We ran r²SCAN on Heusler InZrAu₂ and found that its vibrational free energy at 50 K is 16 meV atom⁻¹, its vibrational free energy at 100 K is 7 meV atom⁻¹, its vibrational free energy at 200 K is -25 meV atom⁻¹, its vibrational free energy at 298 K is -69 meV atom⁻¹, its vibrational free energy at 600 K is -250 meV atom⁻¹ and its vibrational free energy at 1000 K is -549 meV atom⁻¹.
We ran r2SCAN+rVV10 on vacancy-ordered double perovskite TiCs₂Cl₆ and found that its vibrational free energy at 50 K is 27 meV atom⁻¹, its vibrational free energy at 100 K is 21 meV atom⁻¹, its vibrational free energy at 200 K is -4 meV atom⁻¹, its vibrational free energy at 298 K is -39 meV atom⁻¹, its vibrational free energy at 600 K is -191 meV atom⁻¹ and its vibrational free energy at 1000 K is -452 meV atom⁻¹.
When alpha-MoHg₂O₄ in C2/c is calculated with r2SCAN+rVV10, the vibrational free energy at 50 K is 56 meV atom⁻¹, the vibrational free energy at 100 K is 52 meV atom⁻¹, the vibrational free energy at 200 K is 34 meV atom⁻¹, the vibrational free energy at 298 K is 9 meV atom⁻¹, the vibrational free energy at 600 K is -107 meV atom⁻¹ and the vibrational free energy at 1000 K is -316 meV atom⁻¹.
We ran r²SCAN on BeCu₂GeSe₄ in I4̄2m and found that its vibrational free energy at 50 K is 34 meV atom⁻¹, its vibrational free energy at 100 K is 30 meV atom⁻¹, its vibrational free energy at 200 K is 12 meV atom⁻¹, its vibrational free energy at 298 K is -18 meV atom⁻¹, its vibrational free energy at 600 K is -149 meV atom⁻¹ and its vibrational free energy at 1000 K is -383 meV atom⁻¹.
When BeLiKF₄ in P6₃ is calculated with r²SCAN, the vibrational free energy at 50 K is 65 meV atom⁻¹, the vibrational free energy at 100 K is 62 meV atom⁻¹, the vibrational free energy at 200 K is 49 meV atom⁻¹, the vibrational free energy at 298 K is 28 meV atom⁻¹, the vibrational free energy at 600 K is -71 meV atom⁻¹ and the vibrational free energy at 1000 K is -258 meV atom⁻¹.
We ran r²SCAN on GaScO₃ in R3̄ and found that its vibrational free energy at 50 K is 69 meV atom⁻¹, its vibrational free energy at 100 K is 68 meV atom⁻¹, its vibrational free energy at 200 K is 62 meV atom⁻¹, its vibrational free energy at 298 K is 48 meV atom⁻¹, its vibrational free energy at 600 K is -30 meV atom⁻¹ and its vibrational free energy at 1000 K is -188 meV atom⁻¹.
We ran r2SCAN+rVV10 on ZnCdTeSe in R3m and found that its vibrational free energy at 50 K is 22 meV atom⁻¹, its vibrational free energy at 100 K is 15 meV atom⁻¹, its vibrational free energy at 200 K is -11 meV atom⁻¹, its vibrational free energy at 298 K is -49 meV atom⁻¹, its vibrational free energy at 600 K is -210 meV atom⁻¹ and its vibrational free energy at 1000 K is -482 meV atom⁻¹.
When ZrCaK₂Se₄ in P2/m is calculated with r2SCAN+rVV10, the vibrational free energy at 50 K is 25 meV atom⁻¹, the vibrational free energy at 100 K is 21 meV atom⁻¹, the vibrational free energy at 200 K is -2 meV atom⁻¹, the vibrational free energy at 298 K is -35 meV atom⁻¹, the vibrational free energy at 600 K is -182 meV atom⁻¹ and the vibrational free energy at 1000 K is -436 meV atom⁻¹.
When MgH₂P₂O₆·4H₂O in P1̄ is calculated with r2SCAN+rVV10, the vibrational free energy at 50 K is 184 meV atom⁻¹, the vibrational free energy at 100 K is 182 meV atom⁻¹, the vibrational free energy at 200 K is 176 meV atom⁻¹, the vibrational free energy at 298 K is 166 meV atom⁻¹, the vibrational free energy at 600 K is 108 meV atom⁻¹ and the vibrational free energy at 1000 K is -11 meV atom⁻¹.
We ran r²SCAN on CsNiC₂N₂Br in I4/mmm and found that its vibrational free energy at 50 K is 77 meV atom⁻¹, its vibrational free energy at 100 K is 72 meV atom⁻¹, its vibrational free energy at 200 K is 54 meV atom⁻¹, its vibrational free energy at 298 K is 27 meV atom⁻¹, its vibrational free energy at 600 K is -92 meV atom⁻¹ and its vibrational free energy at 1000 K is -303 meV atom⁻¹.
When BiSbO₃ in Pnnm is calculated with r2SCAN+rVV10, the vibrational free energy at 50 K is 53 meV atom⁻¹, the vibrational free energy at 100 K is 49 meV atom⁻¹, the vibrational free energy at 200 K is 33 meV atom⁻¹, the vibrational free energy at 298 K is 8 meV atom⁻¹, the vibrational free energy at 600 K is -105 meV atom⁻¹ and the vibrational free energy at 1000 K is -312 meV atom⁻¹.
When Ag₂SrSiSe₄ in I222 is calculated with r2SCAN+rVV10, the vibrational free energy at 50 K is 25 meV atom⁻¹, the vibrational free energy at 100 K is 18 meV atom⁻¹, the vibrational free energy at 200 K is -9 meV atom⁻¹, the vibrational free energy at 298 K is -47 meV atom⁻¹, the vibrational free energy at 600 K is -206 meV atom⁻¹ and the vibrational free energy at 1000 K is -477 meV atom⁻¹.
We ran r²SCAN on Ag₃NaS₂ in Fd3̄m and found that its vibrational free energy at 50 K is 21 meV atom⁻¹, its vibrational free energy at 100 K is 12 meV atom⁻¹, its vibrational free energy at 200 K is -19 meV atom⁻¹, its vibrational free energy at 298 K is -61 meV atom⁻¹, its vibrational free energy at 600 K is -234 meV atom⁻¹ and its vibrational free energy at 1000 K is -524 meV atom⁻¹.
When V₅Rb₃O₁₄ in P31m is calculated with r²SCAN, the vibrational free energy at 50 K is 68 meV atom⁻¹, the vibrational free energy at 100 K is 65 meV atom⁻¹, the vibrational free energy at 200 K is 51 meV atom⁻¹, the vibrational free energy at 298 K is 31 meV atom⁻¹, the vibrational free energy at 600 K is -69 meV atom⁻¹ and the vibrational free energy at 1000 K is -255 meV atom⁻¹.
We ran r2SCAN+U on MnMgTeO₆ in P3̄1c and found that its vibrational free energy at 50 K is 79 meV atom⁻¹, its vibrational free energy at 100 K is 78 meV atom⁻¹, its vibrational free energy at 200 K is 73 meV atom⁻¹, its vibrational free energy at 298 K is 61 meV atom⁻¹, its vibrational free energy at 600 K is -9 meV atom⁻¹ and its vibrational free energy at 1000 K is -156 meV atom⁻¹.
When ZnFe(CO3)2 in P-1 is calculated with r2SCAN+U, the vibrational free energy at 50 K is 104 meV atom⁻¹, the vibrational free energy at 100 K is 103 meV atom⁻¹, the vibrational free energy at 200 K is 96 meV atom⁻¹, the vibrational free energy at 298 K is 82 meV atom⁻¹, the vibrational free energy at 600 K is 11 meV atom⁻¹ and the vibrational free energy at 1000 K is -132 meV atom⁻¹.
We ran r²SCAN on SnPtSe in P2₁3 and found that its vibrational free energy at 50 K is 27 meV atom⁻¹, its vibrational free energy at 100 K is 23 meV atom⁻¹, its vibrational free energy at 200 K is 2 meV atom⁻¹, its vibrational free energy at 298 K is -29 meV atom⁻¹, its vibrational free energy at 600 K is -170 meV atom⁻¹ and its vibrational free energy at 1000 K is -417 meV atom⁻¹.
When CrO₅Se in P1̄ is calculated with r²SCAN, the vibrational free energy at 50 K is 77 meV atom⁻¹, the vibrational free energy at 100 K is 76 meV atom⁻¹, the vibrational free energy at 200 K is 68 meV atom⁻¹, the vibrational free energy at 298 K is 53 meV atom⁻¹, the vibrational free energy at 600 K is -25 meV atom⁻¹ and the vibrational free energy at 1000 K is -183 meV atom⁻¹.
We ran r2SCAN+U on IrCrYO₆ in P3̄1c and found that its vibrational free energy at 50 K is 69 meV atom⁻¹, its vibrational free energy at 100 K is 67 meV atom⁻¹, its vibrational free energy at 200 K is 59 meV atom⁻¹, its vibrational free energy at 298 K is 43 meV atom⁻¹, its vibrational free energy at 600 K is -39 meV atom⁻¹ and its vibrational free energy at 1000 K is -204 meV atom⁻¹.
When TaGaMg₂N₄ in Pmn2₁ is calculated with r²SCAN, the vibrational free energy at 50 K is 76 meV atom⁻¹, the vibrational free energy at 100 K is 75 meV atom⁻¹, the vibrational free energy at 200 K is 68 meV atom⁻¹, the vibrational free energy at 298 K is 55 meV atom⁻¹, the vibrational free energy at 600 K is -21 meV atom⁻¹ and the vibrational free energy at 1000 K is -175 meV atom⁻¹.
We ran r²SCAN on double perovskite GdSr₂SbO₆ and found that its vibrational free energy at 50 K is 56 meV atom⁻¹, its vibrational free energy at 100 K is 54 meV atom⁻¹, its vibrational free energy at 200 K is 42 meV atom⁻¹, its vibrational free energy at 298 K is 22 meV atom⁻¹, its vibrational free energy at 600 K is -78 meV atom⁻¹ and its vibrational free energy at 1000 K is -268 meV atom⁻¹.
When cubic Gd₂Ge₂O₇ is calculated with r²SCAN, the vibrational free energy at 50 K is 69 meV atom⁻¹, the vibrational free energy at 100 K is 67 meV atom⁻¹, the vibrational free energy at 200 K is 59 meV atom⁻¹, the vibrational free energy at 298 K is 44 meV atom⁻¹, the vibrational free energy at 600 K is -39 meV atom⁻¹ and the vibrational free energy at 1000 K is -204 meV atom⁻¹.
We ran r²SCAN on ordered Ge₀.₄₃₇₅Si₀.₅₆₂₅ in Pm and found that its vibrational free energy at 50 K is 50 meV atom⁻¹, its vibrational free energy at 100 K is 48 meV atom⁻¹, its vibrational free energy at 200 K is 36 meV atom⁻¹, its vibrational free energy at 298 K is 16 meV atom⁻¹, its vibrational free energy at 600 K is -87 meV atom⁻¹ and its vibrational free energy at 1000 K is -280 meV atom⁻¹.
When AgNiF6 in R-3 is calculated with r2SCAN+U, the vibrational free energy at 50 K is 51 meV atom⁻¹, the vibrational free energy at 100 K is 49 meV atom⁻¹, the vibrational free energy at 200 K is 38 meV atom⁻¹, the vibrational free energy at 298 K is 17 meV atom⁻¹, the vibrational free energy at 600 K is -84 meV atom⁻¹ and the vibrational free energy at 1000 K is -277 meV atom⁻¹.
We ran r2SCAN+rVV10 on DyTlS₂ in R3̄m and found that its vibrational free energy at 50 K is 26 meV atom⁻¹, its vibrational free energy at 100 K is 19 meV atom⁻¹, its vibrational free energy at 200 K is -6 meV atom⁻¹, its vibrational free energy at 298 K is -43 meV atom⁻¹, its vibrational free energy at 600 K is -198 meV atom⁻¹ and its vibrational free energy at 1000 K is -463 meV atom⁻¹.
When NaLi2AcBi2 in P-3m1 is calculated with r2SCAN+rVV10, the vibrational free energy at 50 K is 28 meV atom⁻¹, the vibrational free energy at 100 K is 22 meV atom⁻¹, the vibrational free energy at 200 K is -3 meV atom⁻¹, the vibrational free energy at 298 K is -38 meV atom⁻¹, the vibrational free energy at 600 K is -188 meV atom⁻¹ and the vibrational free energy at 1000 K is -447 meV atom⁻¹.
When CuLaSe₂ in P2/m is calculated with r2SCAN+rVV10, the vibrational free energy at 50 K is 22 meV atom⁻¹, the vibrational free energy at 100 K is 17 meV atom⁻¹, the vibrational free energy at 200 K is -8 meV atom⁻¹, the vibrational free energy at 298 K is -44 meV atom⁻¹, the vibrational free energy at 600 K is -200 meV atom⁻¹ and the vibrational free energy at 1000 K is -465 meV atom⁻¹.
When Ni2ScTaO6 in R3 is calculated with r2SCAN+U, the vibrational free energy at 50 K is 67 meV atom⁻¹, the vibrational free energy at 100 K is 65 meV atom⁻¹, the vibrational free energy at 200 K is 58 meV atom⁻¹, the vibrational free energy at 298 K is 42 meV atom⁻¹, the vibrational free energy at 600 K is -40 meV atom⁻¹ and the vibrational free energy at 1000 K is -205 meV atom⁻¹.
We ran r²SCAN on Cr₂GaNaO₈ in C2/m and found that its vibrational free energy at 50 K is 76 meV atom⁻¹, its vibrational free energy at 100 K is 74 meV atom⁻¹, its vibrational free energy at 200 K is 65 meV atom⁻¹, its vibrational free energy at 298 K is 48 meV atom⁻¹, its vibrational free energy at 600 K is -38 meV atom⁻¹ and its vibrational free energy at 1000 K is -206 meV atom⁻¹.
When CrPSe₃S in C2/m is calculated with r2SCAN+rVV10, the vibrational free energy at 50 K is 40 meV atom⁻¹, the vibrational free energy at 100 K is 36 meV atom⁻¹, the vibrational free energy at 200 K is 19 meV atom⁻¹, the vibrational free energy at 298 K is -7 meV atom⁻¹, the vibrational free energy at 600 K is -130 meV atom⁻¹ and the vibrational free energy at 1000 K is -352 meV atom⁻¹.
When Cr₃TlS₅ in C2/m is calculated with r²SCAN, the vibrational free energy at 50 K is 41 meV atom⁻¹, the vibrational free energy at 100 K is 38 meV atom⁻¹, the vibrational free energy at 200 K is 22 meV atom⁻¹, the vibrational free energy at 298 K is -3 meV atom⁻¹, the vibrational free energy at 600 K is -121 meV atom⁻¹ and the vibrational free energy at 1000 K is -336 meV atom⁻¹.
When SnAg₂BaSe₄ in I222 is calculated with r2SCAN+rVV10, the vibrational free energy at 50 K is 19 meV atom⁻¹, the vibrational free energy at 100 K is 11 meV atom⁻¹, the vibrational free energy at 200 K is -20 meV atom⁻¹, the vibrational free energy at 298 K is -62 meV atom⁻¹, the vibrational free energy at 600 K is -234 meV atom⁻¹ and the vibrational free energy at 1000 K is -523 meV atom⁻¹.